{"compound": "RuAl5", "space_group": "I4/mcm", "system": "silicon on the aluminum site (2-fold site), 2.5% Si", "method": "HSE03", "near-Fermi-level density of states (DOS, window half-width ≈ 0.4 eV) [states/eV per atom]": 0.368}